DFT results

We ran RPBE//rev-vdW-DF2 on atomic H adsorbed on Ru(0001) precovered with 0.6 cymene per nm² (1.59 nm² cell, cymene: p-cymene) (remark: the same calculation in rev-vdW-DF2 missed its lab check on clean surfaces; the clean surface's cell may differ in width) and found that its change in E_ads with respect to the pristine surface (positive = less strongly bound) is 0.06 eV.

When HF adsorbed on Mo(321) precovered with 10.8 F per nm² (1.11 nm² cell) is calculated with r2SCAN+rVV10//rev-vdW-DF2 (remark: the same calculation in rev-vdW-DF2 missed its lab check on clean surfaces; it binds differently on the clean surface), the change in E_ads with respect to the pristine surface (positive = less strongly bound) is 0.32 eV.